- bixbyite indium oxide, Zn substitutional on In next to a Zn substitutional on In, charge -1, spin 1/2, on the In site with 6 O at a mean 2.18 Å and the In site with 6 O at a mean 2.19 Å, about C1 symmetry, nucleus: In with 6 O at 2.14 to 2.21 Å, 3.97 Å from the atom with the most spin: DD-PBE0 on HSE06 geometries (remark: this charge is never the stable one) e²Qq/h of ¹¹⁵In 167 MHz, integrated spin magnetization in the atom's Voronoi volume 0.000 electrons